{"formula": "I-42d CuInS2(103) on I-42d CuGaS2(103)", "xc": "HSE06", "remark": "not checked against measurements", "VBM of CuInS2 relative to CuGaS2 [eV]": 0.06, "CBM of CuInS2 relative to CuGaS2 [eV]": -0.93}